Computed values

ZrWGe (space group Pnma), (001) surface, 12.4 Å film by r2SCAN+SOC => work function φ 4.22 eV
Pd₃Ni₄Ge₄ (space group Imm2) by rev-vdW-DF2 => density of states N(E) averaged over approximately EF ± 0.4 eV 0.428 states/eV per atom
ZrNb₅N₆ (space group P6̄m2), C dopant on a N site (site 1 of 3), 1 out of 24 by r2SCAN meta-GGA => substitutional energy 1.57 eV
Hf₂AlN MAX phase (space group P6₃/mmc), neutral N vacancy defect, 32-atom supercell, elemental reference states by OFR2 (remark: doubtful: it includes the strain energy of another functional's geometry) => ΔEf 4.86 eV